cassiterite (stannic oxide), $\mathrm{N_{O}}$-$\mathrm{N_{O}}$, charge -1, spin 1/2, about Cs symmetry, nucleus: Sn with 6 O at 2.04 to 2.07 Å, 4.7 Å from the atom with the most spin by DD-PBE0 on HSE06 geometries (remark: the isotropic part lacks core polarization) -> isotropic component of the tin-119 hyperfine tensor 22.2 MHz, anisotropic part (A∥ − a)/2 of the ¹¹⁹Sn hyperfine interaction 0.60 MHz